Crystal  Symmetry  Method  Perceptual lightness L*  CIE a*  b* (CIELAB color)  CIELAB chroma
BiPd6Ca2Sb  No. 12  r2SCAN meta-GGA  80  1  4  4